LAK + Landauer transport run on W-decorated Σ7(321)/[-111] STGB in bcc-Mo, substituting for Mo, 5.38 solute atoms per nm² (remark: the same calculation in r2SCAN missed its lab check on pure metals' clean boundaries; the solute hardly binds there; the solute's site lies off the boundary plane; may not be converged) finished: solute contribution to the specific grain boundary resistance = 0.050 fΩ m², RA = 0.852 fΩ m², ⟨R⟩, average electron reflection probability = 49.4 %, area-normalised Landauer conductance, G/A = 0.5800 ×10¹⁵ S/m²
r2SCAN + Landauer transport run on Cl at the Σ13 (431)[-111] symmetric tilt grain boundary in fcc Cu, substituting for Cu, 3.07 solute atoms per nm² (remark: this method missed its lab check on pure metals' clean boundaries; may not be converged) finished: solute contribution to the specific grain boundary resistance = 0.484 fΩ m², RA = 0.626 fΩ m², ⟨R⟩, average electron reflection probability = 41.9 %, area-normalised Landauer conductance, G/A = 0.6700 ×10¹⁵ S/m²
LAK + Landauer transport run on interstitial C at the asymmetric 53° grain boundary (12 -10 -2 3)/(-4 -6 10 13) in hcp Ru, site ranked 90 of 123 from the most stable by a learned potential, 0.77 solute atoms per nm² (remark: the same calculation in r2SCAN missed its lab check on pure metals' clean boundaries) finished: solute contribution to the specific grain boundary resistance = 0.022 fΩ m², RA = 0.818 fΩ m², average reflection probability of electrons arriving from the (12 -10 -2 3) grain = 52.9 %, average reflection probability of electrons arriving from the (-4 -6 10 13) grain = 60.0 %, area-normalised Landauer conductance, G/A = 0.6910 ×10¹⁵ S/m²
r2SCAN + Landauer transport run on Mn at the Σ5 (210)[001] symmetric tilt grain boundary in fcc Rh, substituting for Rh, 3.1 solute atoms per nm² (remark: this method missed its lab check on pure metals' clean boundaries; what a magnetic solute adds depends strongly on the functional; may not be converged) finished: solute contribution to the specific grain boundary resistance = 0.124 fΩ m², RA = 0.433 fΩ m², ⟨R⟩, average electron reflection probability = 50.5 %, area-normalised Landauer conductance, G/A = 1.166 ×10¹⁵ S/m²